Compound  Case  Theory  Remark  Calculated energy gap of the pure host crystal [eV]
In$_{2}$O$_{3}$ (cubic, Ia-3) with a substitutional Si content of 9.5×10²⁰/cm³ (3.12% of In lattice sites)  periodic array of neutral dopants, site beside 6 O, at the undoped r2SCAN lattice, site symmetry -3, no spin-orbit coupling  TASK on r2SCAN geometries  not checked against measurements  2.672